a-La₂O₃/a-SiO₂ interface with a nearby oxygen vacancy, 1.2 Å into the amorphous SiO2 from interface 1, total charge 0, reaction: Si-Si + a free H atom → Si• + H-Si, or a bridge of H by LC-ωPBE + transition-state theory with a kT/h prefactor (remark: one path at one site in one model; not checked against measurements) → log10 k_r (s⁻¹, ZPE-corrected, T = 125 °C) -0.8, log10 k_r (s⁻¹, ZPE-corrected, T = 400 °C) 5.1
near-interface Si dangling bond backed by three Si, Al₂O₃ on Si(001), 0.9 Å into the Si from interface 1, the upper (001) face of Si against Al2O3, total charge 0, reaction: Si-H → bare Si + H on a nearby anion by HISS + transition-state theory with a kT/h prefactor (remark: one path at one site in one model; the atom ends bonded to another, not bare; the same calculation in HSE06 missed its lab check) → log10 k_r (s⁻¹, ZPE-corrected, T = 125 °C) 5.2, log10 k_r (s⁻¹, ZPE-corrected, T = 400 °C) 8.6
SiO₂ on Si₀.₇₅Ge₀.₂₅(110) coherently strained to Si, Si dangling bond (backed by three Si, a centre of the Pb family) near the interface, 0.7 Å into the Si0.75Ge0.25 from interface 2, total charge 0, reaction: Si• + H2O → Si-OH + H by r2SCAN + transition-state theory with a kT/h prefactor (remark: one path at one site in one model; the bonds that change differ from those named; the released atom ends up bonded, not free; the products have a lower arrangement; not checked against measurements) → log10 k_r (s⁻¹, ZPE-corrected, T = 125 °C) 5.9, log10 k_r (s⁻¹, ZPE-corrected, T = 400 °C) 9.0
vacant N site close to the coherent, pseudomorphic Al₀.₂₅Ga₀.₇₅N/GaN(0001) interface, 3.5 Å into the Al0.25Ga0.75N from interface 1, the Ga face, (0001), of GaN against Al0.25Ga0.75N, total charge +1, reaction: the N vacancy + H2 → 2 H on its cations by HSE06 + transition-state theory with a kT/h prefactor (remark: one path at one site in one model; the H2 is bound to the site; not checked against measurements) → log10 k_r (s⁻¹, ZPE-corrected, T = 125 °C) -9.6, log10 k_r (s⁻¹, ZPE-corrected, T = 400 °C) -0.2
oxygen vacancy near the HfO₂/Si(001) interface, 1.1 Å into the amorphous HfO2 from interface 1, the upper (001) face of Si against HfO2, total charge 0, reaction: the O vacancy + H2 → 2 H on its cations by HISS + transition-state theory with a kT/h prefactor (remark: one path at one site in one model; the bonds that change differ from those named; an end point may not be fully relaxed; more than one step, with one saddle converged; the path dips below its end; not checked against measurements) → log10 k_r (s⁻¹, ZPE-corrected, T = 125 °C) -1.0, log10 k_r (s⁻¹, ZPE-corrected, T = 400 °C) 4.9
oxygen vacancy near the GeO₂/Ge(001) interface, 1.9 Å into the amorphous GeO2 from interface 1, total charge +1, reaction: Ge-H-Ge → Ge-Ge + H on a nearby anion by HISS + transition-state theory with a kT/h prefactor (remark: one path at one site in one model; the products have a lower arrangement; not checked against measurements) → log10 k_r (s⁻¹, ZPE-corrected, T = 125 °C) -17.2, log10 k_r (s⁻¹, ZPE-corrected, T = 400 °C) -4.7
a Ge dangling bond (backed by two Ge and one O) near the interface of SiO2 on Ge(001), 0.6 Å into the Ge from interface 1, total charge 0, reaction: Ge• + NH3 → Ge-NH2 + H by HSE06 + transition-state theory with a kT/h prefactor (remark: one path at one site in one model; the bonds that change differ from those named; the released atom ends up bonded, not free; not checked against measurements) → log10 k_r (s⁻¹, ZPE-corrected, T = 125 °C) 9.8, log10 k_r (s⁻¹, ZPE-corrected, T = 400 °C) 11.3
intact Si-O bond near the interface of nitrogen-treated SiO₂ on Si(001), 0.9 Å into the amorphous SiO2 from interface 1, total charge 0, reaction: among the atoms of Si-O + H2O, a step that breaks O-H and forms Si-O and O-H by r2SCAN + transition-state theory with a kT/h prefactor (remark: one path at one site in one model; a more direct path may be much lower; a higher saddle may be missing; not checked against measurements) → log10 k_r (s⁻¹, ZPE-corrected, T = 125 °C) 6.6, log10 k_r (s⁻¹, ZPE-corrected, T = 400 °C) 9.4